Relaxed structures from a DFT study of these cases:
- an O vacancy with added H near the interface of Al2O3 on In-terminated InAs(001)
- an O vacancy near the interface of Al2O3 on In-terminated InAs(001)

They can include metastable forms and reference structures, such as a clean host or a free molecule. Learned potentials proposed many of the starting structures, and made any amorphous part.

A periodic cell (Al62As40H3In48O103, net moment 1 μB), relaxed in r2SCAN:
256
Lattice="12.2171 0 0 0 12.2171 0 -0.1269 -0.2775 28.9809" pbc="T T T"
In 3.267 5.449 0.013
In 2.645 0.205 0.326
In 6.303 8.732 0.511
In 11.942 9.068 0.541
In 6.153 3.013 0.619
In 8.959 6.119 0.563
In 9.229 11.833 0.639
As 1.383 4.175 1.426
As 4.449 7.302 1.65
As 4.417 1.471 1.849
As 1.479 10.583 1.795
As 10.745 1.342 1.875
As 7.42 10.579 1.996
As 7.57 4.565 2.131
As 10.653 7.401 2.072
In 3.035 8.962 3.229
In 2.88 2.998 3.326
In 0.105 5.797 3.253
In 9.181 2.919 3.388
In 9.075 9.021 3.423
In 0.035 12.071 3.45
In 5.925 12.149 3.446
In 5.931 6.028 3.5
As 1.541 7.427 4.806
As 1.524 1.406 4.947
As 7.6 1.388 4.885
As 4.446 4.418 4.938
As 10.749 4.407 4.893
As 4.487 10.482 4.881
As 10.666 10.53 4.908
As 7.562 7.509 4.959
In 6.057 2.897 6.423
In 9.16 5.939 6.392
In -0.013 8.943 6.375
In 3.034 12.05 6.444
In 9.126 12.058 6.424
In -0.02 2.894 6.477
In 3.025 6.002 6.475
In 6.074 9.045 6.464
As 7.616 4.418 7.932
As 1.509 10.488 7.927
As 4.579 1.341 7.984
As 10.659 1.356 7.958
As 1.529 4.425 7.973
As 10.687 7.44 7.959
As 4.615 7.473 7.996
As 7.612 10.549 7.986
In 0.01 12.051 9.443
In 3.057 2.905 9.498
In 9.119 2.877 9.468
In 0.011 5.922 9.507
In 6.125 5.909 9.536
In 9.13 8.969 9.474
In 3.121 9.058 9.47
In 6.107 12.052 9.555
As 1.666 7.431 10.931
As 10.68 10.543 10.941
As 1.547 1.343 11.015
As 10.718 4.321 10.996
As 7.62 1.393 11.07
As 4.601 4.358 11.086
As 7.643 7.439 11.067
As 4.564 10.569 11.116
In 0.187 9.088 12.284
In 9.262 5.888 12.504
In 9.177 12.051 12.515
In -0.042 2.754 12.568
In 3.098 5.932 12.596
In 5.997 8.884 12.59
In 3.138 0.016 12.668
In 6.051 2.806 12.691
As 11.052 7.428 13.723
As 7.628 10.485 13.958
As 1.399 10.716 13.967
As 1.509 4.31 14.062
As 7.704 4.374 14.058
As 10.686 1.23 14.221
As 4.581 7.357 14.265
As 4.714 1.277 14.444
In 9.429 8.952 15.034
H 8.507 7.256 15.275
In 3.005 9.315 15.375
In 0.109 5.955 15.496
In 8.943 2.623 15.574
In 3.251 3.153 15.624
In 6.865 6.288 15.656
In 11.987 11.789 15.834
In 6.399 11.641 16.006
O 7.409 1.374 16.305
O 11.024 9.921 16.259
O 4.706 10.114 16.331
H 3.713 4.783 16.652
O 6.71 8.059 16.773
O 10.888 5.9 16.863
O 1.547 6.675 16.93
O 1.41 -0.046 17.175
Al 5.148 8.664 17.248
O 8.037 10.494 17.24
O 7.938 5.448 17.391
O 1.825 9.479 17.443
O 2.427 2.53 17.46
O 9.442 3.126 17.554
Al 9.447 6.389 17.569
O 4.178 7.309 17.639
O 11.578 1.412 17.705
O 9.36 8.193 17.68
Al 3.028 6.021 17.776
Al 10.71 9.34 17.864
Al 1.057 1.49 17.991
Al 7.249 1.468 18.044
Al 7.678 8.873 18.017
Al 1.207 7.987 18.06
O 6.093 0.152 18.247
Al 1.945 10.989 18.344
Al 8.403 4.112 18.581
O 5.875 9.566 18.63
Al 8.685 11.323 18.631
O 8.749 0.83 18.733
Al 10.354 2.107 18.777
O 6.927 3.042 18.783
O 10.404 10.828 18.765
O 11.89 8.453 18.859
O 2.516 4.801 19.046
O 3.477 11.263 18.996
Al 2.852 3.066 19.108
Al 5.154 11.166 19.057
O 9.47 5.699 19.271
O 2.171 7.291 19.352
O 7.436 7.683 19.445
O 5.371 5.139 19.457
O 1.601 1.924 19.709
O 11.702 3.425 19.678
O 8.072 10.121 19.827
O 0.809 11.461 19.784
Al 6.155 6.539 19.961
O 4.275 2.603 20.078
O 9.326 3.287 20.08
Al 5.8 3.586 20.061
Al 11.249 11.557 20.123
Al 10.771 4.816 20.244
O 12.118 6.076 20.19
O 10.752 1.021 20.358
Al 1.656 5.638 20.42
O 5.107 7.872 20.436
Al 6.475 9.128 20.374
Al 11.544 7.748 20.523
Al 3.376 7.848 20.515
Al 8.839 6.657 20.737
O 5.553 10.705 20.819
O 9.809 8.135 20.858
Al 0.477 2.722 20.999
O 2.899 9.384 21.221
Al 1.594 -0.062 21.288
O 7.275 6.094 21.286
Al 9.899 2.232 21.405
Al 8.927 9.737 21.385
O 1.438 4.181 21.534
O 2.91 6.448 21.488
O 10.588 10.55 21.457
O 3.336 0.019 21.587
Al 4.198 1.606 21.624
O 6.647 3.565 21.611
O 5.906 1.039 21.658
O 9.985 5.555 21.699
O 0.243 8.222 21.898
O 7.333 8.828 21.998
Al 4.036 10.572 21.956
O 0.927 1.327 22.08
O 0.82 10.935 22.349
O 8.259 11.212 22.254
Al 6.546 11.703 22.292
O 11.249 2.857 22.352
O 8.698 1.699 22.515
Al 1.58 9.323 22.462
Al 6.966 2.147 22.636
Al 6.967 5.146 22.742
O 3.793 2.653 22.919
Al 3.888 6.386 22.941
O 5.154 5.15 22.97
Al 11.415 10.806 23.033
O 4.739 7.882 23.149
O 5.324 10.861 23.2
Al 1.302 4.574 23.295
O -0.049 5.653 23.391
Al 6.444 8.138 23.428
Al 8.915 0.149 23.515
O 10.805 0.238 23.468
Al -0.066 1.623 23.537
O 8.434 4.428 23.482
Al 10.253 5.243 23.491
O 2.967 10.379 23.583
Al -0.049 7.488 23.741
O 7.081 0.513 23.815
O 1.742 8.211 23.791
Al 4.705 3.715 23.91
O 2.693 5.514 24.017
O 7.119 6.598 24.008
O 11.507 9.41 24.093
O 6.296 2.858 24.172
O 0.899 3.127 24.216
O 10.32 6.905 24.21
Al 4.213 11.292 24.456
O 4.458 0.674 25.033
Al 2.637 9.146 25.032
O 6.504 9.055 25.002
O 8.891 11.259 24.958
Al 8.322 3.636 25.074
O 0.671 0.856 25.152
O 10.083 4.137 25.18
Al 6.443 1.264 25.349
O 4.463 4.542 25.526
O 0.272 7.523 25.617
Al 7.424 10.439 25.582
Al 3.293 5.907 25.69
O 3.526 7.707 25.737
O 8.156 1.998 25.831
Al 1.263 2.446 25.808
Al 7.266 6.396 25.803
Al 11.952 9.301 25.847
O 4.154 10.133 25.789
Al 10.4 6.964 25.964
O 1.407 10.127 25.965
O 7.233 4.608 26.131
Al 5.141 8.405 26.223
O 6.395 11.724 26.242
O 11.365 10.958 26.341
Al 0.682 11.774 26.373
O 8.71 7.093 26.487
Al 4.052 1.399 26.599
O 2.748 2.438 26.609
O 5.817 6.86 26.625
Al 9.68 11.109 26.588
O 5.6 2.248 26.677
Al 10.883 4.037 26.748
Al 5.63 4.046 26.755
O 10.645 8.516 26.82
O 0.159 3.139 26.952
O 2.205 5.645 27.042
O 11.329 5.733 26.972
O 8.347 9.955 26.98
Al 0.686 6.613 27.115
Al 5.045 10.972 27.131
Al 8.704 1.786 27.556
O 3.979 -0.011 27.714
O 9.463 0.202 27.683
O 5.438 9.393 27.749
O 10.036 2.908 27.818
Al 9.078 8.564 27.766
O 0.955 0.379 27.933
H 9.096 5.037 28.069
O 4.993 4.255 28.382
O 0.877 7.67 28.43
O 7.515 1.638 28.783
In 11.928 2.077 28.767
O 10.035 9.769 28.909
O 8.028 7.732 28.952

A periodic cell (Al62As40H3In48O103, net moment 1 μB), relaxed in r2SCAN:
256
Lattice="12.2171 0 0 0 12.2171 0 -0.1269 -0.2775 28.9809" pbc="T T T"
In 3.257 5.428 0.015
In 2.667 0.16 0.328
In 8.957 6.115 0.518
In 6.297 8.719 0.479
In 11.934 9.038 0.501
In 6.143 2.95 0.591
In 9.201 11.836 0.625
As 1.392 4.137 1.441
As 4.457 7.275 1.63
As 1.481 10.536 1.778
As 10.746 1.287 1.906
As 4.42 1.426 1.855
As 10.661 7.356 2.041
As 7.417 10.545 1.988
As 7.586 4.519 2.07
In 0.093 5.745 3.231
In 3.028 8.91 3.2
In 2.88 2.947 3.322
In 9.176 2.881 3.361
In 5.945 5.977 3.447
In 9.075 8.97 3.378
In 0.045 12.004 3.443
In 5.918 12.093 3.438
As 1.543 7.361 4.78
As 1.528 1.343 4.934
As 7.601 1.338 4.857
As 10.748 4.346 4.878
As 4.47 4.362 4.897
As 7.566 7.45 4.919
As 4.483 10.413 4.863
As 10.667 10.459 4.878
In -0.016 8.87 6.338
In 6.064 2.845 6.394
In 3.015 5.905 6.433
In 9.149 5.874 6.354
In 6.069 8.966 6.433
In 3.024 11.971 6.418
In 9.119 11.984 6.377
In 12.181 2.808 6.455
As 4.585 1.268 7.927
As 10.641 1.264 7.928
As 1.521 4.328 7.942
As 7.627 4.349 7.907
As 4.605 7.373 7.938
As 10.686 7.36 7.912
As 1.489 10.416 7.894
As 7.625 10.464 7.943
In 9.123 2.795 9.445
In 3.09 8.937 9.396
In 9.144 8.881 9.436
In -0.036 11.946 9.425
In 3.041 2.784 9.456
In -0.017 5.82 9.46
In 6.116 5.836 9.494
In 6.124 11.992 9.485
As 1.617 7.34 10.869
As 1.502 1.235 10.97
As 7.638 1.294 11.033
As 4.601 4.249 10.997
As 10.727 4.221 10.979
As 7.655 7.358 11.013
As 4.588 10.443 10.961
As 10.682 10.411 10.954
In 0.112 8.875 12.333
In 3.07 5.809 12.47
In 9.216 5.763 12.463
In 6.087 8.908 12.511
In 9.177 11.944 12.506
In 3.072 11.974 12.497
In 0.028 2.721 12.588
In 6.016 2.683 12.623
As 10.96 7.239 13.804
As 7.654 4.259 14.002
As 4.505 7.387 13.998
As 1.508 10.407 13.964
As 7.591 10.5 14.027
As 1.583 4.282 14.057
As 10.78 1.096 14.164
As 4.427 1.234 14.179
H 8.105 7.382 14.752
In 9.435 8.938 14.989
In 6.637 6.365 15.202
In 8.902 2.427 15.358
In 0.111 5.804 15.555
In 2.967 9.031 15.612
In 3.5 3.357 15.662
In -0.067 11.587 15.692
In 5.902 11.859 15.668
O 7.279 1.246 16
O 4.739 10.093 16.149
O 11.051 9.859 16.196
H 3.603 5.15 16.722
O 6.619 7.773 16.809
O 10.985 5.132 16.865
O 1.359 6.871 16.955
O 1.189 0.125 17.246
O 3.877 7.723 17.242
Al 5.252 8.784 17.203
O 9.611 7.718 17.297
O 2.404 2.682 17.386
O 8.932 2.682 17.399
O 1.672 9.686 17.518
O 8.587 9.858 17.453
O 8.121 5.337 17.665
Al 9.752 5.977 17.657
Al 7.237 1.382 17.765
O 11.464 1.876 17.828
Al 2.914 6.282 17.755
Al 7.958 8.232 17.799
Al 10.504 9.334 17.774
O 6.005 0.098 17.928
Al 0.933 1.75 17.925
Al 1.113 8.173 18.13
Al 1.847 11.195 18.417
Al 8.172 3.82 18.494
O 8.615 0.576 18.569
O 5.853 9.653 18.588
Al 9.984 1.846 18.73
O 6.688 2.834 18.7
Al 8.711 11.094 18.677
O 10.48 10.826 18.807
O 11.755 8.49 18.863
O 3.442 11.432 18.927
Al 2.889 3.214 19.011
O 2.535 4.955 19.044
Al 5.12 11.24 18.968
O 2.297 7.453 19.275
O 5.489 5.17 19.43
O 9.906 6.028 19.427
O 7.568 7.698 19.433
O 1.56 2.185 19.629
O 9.176 3.164 19.839
O 0.794 11.605 19.918
Al 5.78 3.578 20.042
Al 6.28 6.552 19.984
O 8.037 10.257 20.018
O 4.205 2.701 20.104
Al 11.208 11.614 20.191
O 10.602 1.035 20.343
O 0.125 6.24 20.322
O 5.19 7.906 20.328
Al 6.533 9.234 20.281
O 11.5 3.481 20.485
Al 11.001 5.105 20.453
Al 1.822 5.739 20.496
Al 3.465 7.991 20.505
Al 11.539 7.889 20.557
Al 8.952 6.702 20.825
O 5.52 10.812 20.762
O 9.823 8.223 21.024
Al 0.771 2.857 21.051
O 2.927 9.494 21.222
O 7.37 6.142 21.317
Al 10.046 2.488 21.373
Al 1.519 0.021 21.455
O 3.021 6.596 21.485
Al 8.912 9.792 21.5
O 10.586 10.616 21.541
O 3.274 0.144 21.627
Al 4.199 1.703 21.649
O 6.658 3.633 21.581
O 1.661 4.278 21.612
O 5.896 1.134 21.668
O 10.017 5.567 21.828
O 0.268 8.356 21.911
Al 4.054 10.706 21.925
O 7.305 8.866 21.983
O 0.789 1.473 22.135
O 8.732 1.738 22.35
Al 6.576 11.803 22.279
O 8.251 11.226 22.384
Al 1.615 9.401 22.495
O 0.818 11.011 22.497
Al 7.038 2.236 22.618
Al 7.024 5.186 22.762
O 3.775 2.741 22.948
O 10.939 3.054 22.937
O 5.207 5.215 22.987
Al 3.965 6.47 22.955
Al 11.394 10.837 23.122
O 4.782 7.969 23.151
O 5.334 10.982 23.174
Al 1.439 4.633 23.381
O 0.08 5.684 23.373
Al 6.487 8.192 23.42
Al 8.952 0.269 23.475
O 10.817 0.288 23.535
O 8.421 4.383 23.536
Al 10.389 5.013 23.553
O 2.995 10.439 23.591
Al 12.029 1.772 23.672
O 7.128 0.642 23.802
Al -0.024 7.489 23.778
O 1.76 8.272 23.808
Al 4.734 3.781 23.922
O 2.792 5.619 24.044
O 7.159 6.649 24.014
O 6.291 2.907 24.185
O 11.471 9.408 24.157
O 1.008 3.207 24.309
O 10.421 6.779 24.27
Al 4.237 11.353 24.455
O 6.54 9.12 24.992
Al 2.653 9.207 25.043
O 8.908 11.38 24.963
O 4.457 0.733 25.057
Al 8.322 3.678 25.148
O 0.616 0.946 25.242
Al 6.455 1.331 25.343
O 10.045 4.192 25.35
O 4.476 4.569 25.556
Al 7.467 10.505 25.556
Al 3.371 5.986 25.725
O 0.356 7.551 25.658
Al 7.281 6.439 25.803
O 3.548 7.783 25.759
O 4.19 10.19 25.785
O 8.15 2.048 25.902
Al 1.278 2.508 25.901
Al 11.975 9.3 25.886
Al 10.42 6.926 26.004
O 1.424 10.178 25.984
O 7.223 4.661 26.179
Al 5.172 8.478 26.198
O 6.423 11.776 26.224
O 11.379 10.95 26.39
Al 0.675 11.809 26.403
O 8.724 7.141 26.487
Al 4.064 1.431 26.634
O 5.817 6.915 26.602
Al 9.7 11.196 26.552
O 5.615 2.277 26.721
O 2.745 2.448 26.742
Al 5.634 4.073 26.783
Al 10.863 4.073 26.892
O 10.711 8.471 26.901
O 8.412 9.997 26.946
O 0.141 3.157 27.046
O 2.263 5.67 27.056
O 11.384 5.756 27.054
Al 0.738 6.635 27.147
Al 5.088 11.019 27.123
Al 8.711 1.796 27.607
O 4.01 0.009 27.735
O 9.532 0.241 27.704
O 5.481 9.441 27.74
Al 9.097 8.591 27.76
O 0.954 0.369 27.989
O 10.024 2.923 27.957
H 9.106 5.075 27.999
O 5.001 4.261 28.416
O 0.959 7.641 28.501
O 7.524 1.531 28.829
In 11.913 2.039 28.816
O 8.03 7.735 28.934
O 10.014 9.751 28.967

A periodic cell (Al62As40H3In48O103, charge +1), relaxed in r2SCAN:
256
Lattice="12.2171 0 0 0 12.2171 0 -0.1269 -0.2775 28.9809" pbc="T T T"
In 3.264 5.451 0.014
In 2.652 0.186 0.326
In 6.302 8.729 0.505
In 11.937 9.056 0.531
In 6.151 2.999 0.606
In 8.956 6.117 0.556
In 9.22 11.835 0.628
As 1.381 4.177 1.435
As 4.449 7.302 1.656
As 1.472 10.573 1.796
As 10.74 1.337 1.88
As 4.414 1.467 1.851
As 7.419 10.577 1.997
As 7.565 4.556 2.123
As 10.646 7.398 2.074
In 3.032 8.961 3.229
In 2.88 2.997 3.326
In 0.1 5.797 3.25
In 9.178 2.922 3.386
In 9.072 9.022 3.421
In 5.922 12.145 3.442
In 5.932 6.02 3.497
In 0.034 12.067 3.45
As 1.536 7.427 4.812
As 1.52 1.407 4.949
As 7.597 1.388 4.887
As 4.445 4.418 4.943
As 10.745 4.408 4.897
As 4.483 10.482 4.886
As 10.66 10.532 4.913
As 7.558 7.509 4.958
In 6.057 2.9 6.424
In 9.156 5.944 6.391
In -0.017 8.946 6.376
In 3.029 12.052 6.443
In 9.12 12.059 6.428
In -0.025 2.894 6.478
In 3.022 6.002 6.478
In 6.07 9.043 6.464
As 7.614 4.425 7.935
As 1.504 10.493 7.93
As 4.574 1.346 7.986
As 10.651 1.362 7.963
As 1.52 4.428 7.978
As 10.68 7.446 7.964
As 4.608 7.479 8.001
As 7.603 10.551 7.991
In -0.001 12.053 9.444
In 3.051 2.911 9.498
In 9.115 2.886 9.474
In 0.005 5.928 9.512
In 6.121 5.917 9.537
In 9.126 8.976 9.48
In 3.113 9.063 9.475
In 6.099 12.058 9.557
As 1.653 7.443 10.937
As 10.674 10.549 10.949
As 1.539 1.347 11.012
As 10.708 4.335 11.006
As 7.611 1.401 11.069
As 4.593 4.368 11.084
As 7.637 7.447 11.072
As 4.551 10.581 11.119
In 0.178 9.097 12.302
In 9.259 5.907 12.524
In 9.169 12.062 12.513
In -0.041 2.768 12.566
In 3.091 5.944 12.592
In 5.991 8.899 12.59
In 3.122 0.024 12.678
In 6.038 2.811 12.687
As 11.042 7.448 13.748
As 7.621 10.5 13.956
As 1.381 10.736 13.983
As 1.511 4.318 14.055
As 7.688 4.379 14.053
As 10.678 1.246 14.212
As 4.57 7.375 14.254
As 4.704 1.288 14.441
In 9.409 8.972 15.062
H 8.478 7.267 15.225
In 3.006 9.339 15.375
In 0.113 5.955 15.498
In 8.931 2.634 15.569
In 3.249 3.164 15.63
In 6.866 6.293 15.659
In 11.964 11.829 15.864
In 6.406 11.639 16.015
O 7.405 1.374 16.296
O 11.02 9.949 16.263
O 4.72 10.117 16.319
H 3.719 4.772 16.644
O 10.88 5.879 16.849
O 6.721 8.065 16.766
O 1.547 6.676 16.925
O 1.411 -0.045 17.175
Al 5.158 8.666 17.241
O 8.047 10.491 17.233
O 7.942 5.448 17.384
O 1.838 9.48 17.432
O 2.425 2.53 17.457
O 9.439 3.121 17.546
Al 9.453 6.384 17.57
O 4.189 7.304 17.598
O 11.576 1.399 17.689
O 9.37 8.192 17.657
Al 3.027 6.035 17.791
Al 10.719 9.344 17.864
Al 1.058 1.49 17.994
Al 7.251 1.469 18.039
Al 7.686 8.872 18.02
Al 1.216 7.99 18.055
O 6.1 0.143 18.231
Al 1.949 10.989 18.343
Al 8.406 4.11 18.579
O 5.88 9.566 18.624
Al 8.691 11.321 18.629
O 8.752 0.828 18.721
Al 10.352 2.099 18.77
O 6.928 3.041 18.779
O 10.408 10.826 18.769
O 11.9 8.454 18.854
O 2.52 4.797 19.045
O 3.483 11.263 18.986
Al 2.855 3.062 19.107
Al 5.159 11.165 19.058
O 9.475 5.696 19.267
O 2.201 7.286 19.331
O 7.442 7.679 19.437
O 5.375 5.138 19.451
O 1.602 1.921 19.706
O 11.707 3.42 19.669
O 8.076 10.114 19.818
O 0.813 11.456 19.783
Al 6.162 6.535 19.96
O 4.277 2.601 20.076
O 9.329 3.282 20.071
Al 5.801 3.585 20.059
Al 11.254 11.552 20.13
Al 10.78 4.813 20.239
O -0.089 6.076 20.182
O 10.754 1.018 20.35
Al 1.661 5.627 20.423
O 5.11 7.869 20.424
Al 6.477 9.125 20.371
Al 11.55 7.746 20.522
Al 3.381 7.847 20.52
Al 8.847 6.651 20.739
O 9.814 8.132 20.85
O 5.556 10.702 20.816
Al 0.478 2.716 20.998
O 2.9 9.383 21.22
Al 1.597 -0.068 21.291
O 7.281 6.093 21.285
Al 9.902 2.23 21.4
Al 8.929 9.734 21.383
O 1.44 4.175 21.534
O 2.906 6.448 21.488
O 10.589 10.545 21.461
O 3.34 0.015 21.584
Al 4.201 1.604 21.623
O 6.649 3.565 21.61
O 5.909 1.038 21.654
O 9.995 5.551 21.696
O 0.247 8.219 21.898
O 7.336 8.825 21.994
Al 4.038 10.568 21.957
O 0.93 1.322 22.08
O 8.259 11.213 22.247
O 11.254 2.853 22.346
O 0.82 10.931 22.35
Al 6.547 11.703 22.291
O 8.701 1.699 22.51
Al 1.583 9.32 22.465
Al 6.968 2.147 22.634
Al 6.968 5.146 22.743
O 3.798 2.649 22.92
Al 3.887 6.384 22.942
O 5.154 5.15 22.969
Al 11.416 10.801 23.037
O 4.74 7.882 23.139
O 5.326 10.862 23.199
Al 1.302 4.568 23.297
O -0.047 5.649 23.392
Al 6.445 8.137 23.426
Al 8.917 0.15 23.507
O 10.808 0.236 23.468
Al -0.064 1.618 23.537
O 8.438 4.431 23.482
Al 10.255 5.24 23.492
O 2.968 10.377 23.584
Al -0.045 7.483 23.745
O 7.083 0.514 23.813
O 1.744 8.208 23.794
Al 4.708 3.714 23.909
O 2.693 5.511 24.017
O 7.117 6.598 24.01
O 11.509 9.405 24.1
O 6.302 2.86 24.174
O 0.898 3.121 24.221
O 10.325 6.901 24.216
Al 4.214 11.292 24.455
O 4.464 0.673 25.039
Al 2.639 9.145 25.034
O 6.505 9.053 25.002
O 8.892 11.261 24.951
Al 8.319 3.635 25.072
O 0.673 0.85 25.16
O 10.083 4.13 25.182
Al 6.444 1.263 25.349
O 4.464 4.541 25.526
O 0.279 7.518 25.624
Al 7.428 10.437 25.581
Al 3.293 5.904 25.689
O 3.531 7.703 25.735
O 8.155 1.998 25.836
Al 1.263 2.44 25.813
Al 7.269 6.398 25.805
O 4.156 10.132 25.788
Al 11.956 9.296 25.853
Al 10.404 6.959 25.97
O 1.411 10.122 25.975
O 7.235 4.609 26.134
Al 5.144 8.404 26.223
O 6.401 11.723 26.244
O 11.368 10.951 26.348
Al 0.684 11.77 26.382
O 8.713 7.097 26.49
Al 4.054 1.399 26.603
O 2.746 2.433 26.62
O 5.823 6.861 26.635
Al 9.682 11.121 26.575
O 5.603 2.249 26.685
Al 10.883 4.03 26.747
Al 5.63 4.049 26.756
O 10.66 8.504 26.843
O 0.156 3.126 26.961
O 2.211 5.64 27.048
O 11.332 5.724 26.976
O 8.36 9.958 26.977
Al 0.688 6.605 27.121
Al 5.049 10.972 27.128
Al 8.703 1.785 27.556
O 3.981 -0.014 27.717
O 9.478 0.207 27.68
O 10.031 2.91 27.828
Al 9.081 8.565 27.768
O 5.44 9.395 27.75
O 0.952 0.373 27.949
H 9.084 5.03 28.066
O 4.988 4.253 28.386
O 0.885 7.641 28.453
O 7.521 1.616 28.792
In 11.91 2.067 28.765
O 10.03 9.764 28.927
O 8.029 7.732 28.956
